MgPd7Sb2As2 (C2/m), neutral Pd vacancy (12-fold site), 48-atom cell, from the pure elements by DFT-PBEsol → E_f 1.61 eV
scheelite scandium vanadate, vanadium-site Ta (Ta_V), 1 out of 8 by r²SCAN+rVV10 → energy of substitution -1.60 eV
V2MoCr (Fm-3m), (110) surface, 8.4 Å film by DFT (LDA) → vacuum work function 4.88 eV
TiMnCoGe (titanium manganese cobalt germanide) (F-43m), (110) surface plane, 4.1 Å thick film by optPBE-vdW (remark: doubtful) → vacuum work function 4.38 eV
Zr2VS4Te2 (Cm), neutral H interstitial (H_i), relative to the pure elements, supercell of 27 atoms by SevenNet-l3i5 (machine-learned potential) (remark: doubtful: it includes the strain energy of another functional's geometry) → E_f 0.27 eV
Ba-Ca-La-Rh compound BaCaLa2Rh (P2/m), Ca-site Cd (CdCa), 1 out of 6 by DFT-PBEsol → electronic density of states near the Fermi level (within about 0.4 eV) 1.080 states/eV per atom
L12 YPd3 (Pm-3m), (111) surface, 11.7 Å film by DFT-PBEsol → electronic density of states near the Fermi level (within about 0.2 eV) 0.547 states/eV per atom
Al3B2As5 (I-4m2), (100) surface, 7.4 Å film by DFT (r2SCAN) → IP 4.96 eV
Ge4S2SeTe (R3m), neutral antisite S on the Se sublattice (SSe), supercell of 32 atoms by DFT (r2SCAN) → average outward breathing displacement of the defect's nearest neighbours -0.039 Å, maximum host-atom displacement 0.066 Å
Nb-Ru compound NbRu3 (I4/mmm), (100) surface plane, 5.8 Å thick film by DFT (r2SCAN) → vacuum work function 4.55 eV
Sr2Ca (I4/mmm), (110) surface, 8.7 Å film by DFT (r2SCAN) → surface energy 0.39 J m⁻²
Hf4Fe (I4/m), (100) surface, 7.7 Å film by DFT (LDA) → vacuum work function 3.20 eV
silicon ditelluride, Si-site Sb (SbSi) in a sheet, 1 out of 8 by hybrid DFT (HSE06) → calculated largest gap near E_F 1.208 eV, calculated energy separation between the highest filled and lowest empty states 0.000 eV
Au-In-Bi compound AuInBi (R-3m) by DFT-PBEsol → bulk modulus B_0 63 GPa
SrV2O6 (C2/m), K substituting for Sr, 1 in 6 by DFT (r2SCAN) → energy of substitution 5.27 eV
calcium metaplumbate (100) (Pnma), 8.9 Å thick film by hybrid DFT (HSE06) → electron affinity (EA) 5.15 eV
ordered Cs0.5Na2.5Bi (P3m1) by DFT (LDA) → isotropic shear modulus μ (Hill approximation) 8.45 GPa, modulus of elasticity (Hill average) 21.57 GPa, elastic tensor component C11 37.16 GPa, elastic tensor component C12 13.86 GPa, elastic tensor component C13 7.07 GPa, elastic tensor component C33 21.59 GPa
Y2SnC (yttrium tin carbide) (R-3m), (11-20) surface plane, 7.2 Å thick film by DFT (r2SCAN) → mean nearest-neighbor separation 2.514 Å, slab thickness between the outermost nuclei 5.308 Å, shortest interatomic contact 2.279 Å
HfTi5C3 (hafnium titanium carbide) (C2/m), Hf-site Zr (ZrHf), 1 out of 4 by DFT (r2SCAN) → electronic density of states near the Fermi level (within about 0.4 eV) 0.610 states/eV per atom
Ti3Ir4In (P4/mmm), Hg substituting for In, 1 in 4 by hybrid DFT (HSE06) (remark: doubtful: it includes the strain energy of another functional's geometry) → energy of substitution 1.03 eV
rock-salt cadmium selenide, Cd-site Mn (MnCd), 1 out of 16 by DFT-PBEsol → lattice parameter a 5.621 Å, average of the 6 shortest interatomic distances from the doping site 2.680 Å, relative change in volume per atom -1.052 %
La2Ni4AgP3 (P-4m2), neutral La vacancy, 30-atom cell by WC → electronic density of states near the Fermi level (within about 0.4 eV) 0.596 states/eV per atom
Co-Zn-Sn compound Co2ZnSn4 (R-3m), neutral antisite Zn on the Sn sublattice (ZnSn) (9-fold site), relative to the pure elements, supercell of 28 atoms by hybrid DFT (HSE06) (remark: doubtful: it includes the strain energy of another functional's geometry) → E_f 0.66 eV
Cd5SSeTe3 (P1), In substituting for Cd (next to 1 S, 2 Se and 1 Te), 1 in 15 by PET-MAD-S 1.6 (machine-learned potential) → energy of substitution 0.52 eV